compound & symmetry & case & theory & vacuum work function [eV] \\
\hline
MgHfPtZn(110) & F-43m & thickness t = 9.1 Å & r2SCAN & 4.16 \\